DFT results

solid Ga(C8H19Sb)(tBu)3 (C8H19Sb has SMILES C[CH2][Sb]([CH2]C)[C](C)(C)C), molecular crystal, sp. gr. P21/c, Z(primitive) = 4; rev-vdW-DF2; density 1.355 g cm⁻³; unit cell dimension along the unique axis 23.665 Å
a-InGaZnO4 at a low density of 4.75 g/cm³, Ga atom (bonded to 5 O; 3.88 Å from the defect) at interstitial H (charge -1; as H on metal; nearest metals Ga at 1.5 Å, In at 3.0 Å, Ga at 3.2 Å, Ga at 3.4 Å and Ga at 3.5 Å); r2SCAN meta-GGA (remark: such values missed their lab check; a learned potential made the glass; usually not the lowest form at this charge); ⁷¹Ga quadrupolar coupling constant C_Q -18.5 MHz; electric field gradient asymmetry parameter 0.46
W (bcc)/Ir (fcc) heterojunction with (110)/(111) interface planes, bottom-to-top order, 14:15 surface-cell match, maximum strain 1.4%, 11° twist between close-packed rows of successive crystals; r2SCAN meta-GGA (remark: an idealized interface); σ_Bader(W, bottom) 5.2 e/nm²; Bader charge per area on the upper Ir (positive = electron loss) -5.2 e/nm²
m-hafnium(IV) oxide, defect pair of an interstitial hydrogen atom and a carbon dopant on an oxygen site, O site, CN = 3 (Hf), d_avg = 2.08 Å, M = 0 μB (q = +3), 1 μB (q = +2), metastable at q = +3; HISS + one-dimensional multiphonon theory with HSE06 coupling (remark: it has rearranged away from the named sites; one charge is never the lowest (negative U); the carrier changes its orbital on the way; one vibration describes it poorly; from an extrapolated curve; near or past the s-wave limit, so it only shows fast capture; such values missed their lab check badly, and real capture can be far faster); electron capture cross section by direct multiphonon emission at 300 K for the defect in charge state +3 2.5e-14 cm²